Compound & Symmetry & System & Functional & Result \\
\hline
TaRh$_{5}$Ga$_{4}$ & P4/mmm & (110) slab, 4.1 Å film & DFT (PBEsol) & E$_{vac}$ − E$_{F}$ 4.67 eV \\
Hf$_{2}$Rh$_{6}$C & Fm$\bar{3}$m & - & DFT (PBEsol) & mean density of states in a window of roughly ±0.4 eV centred on E$_{F}$ 0.523 states/eV per atom \\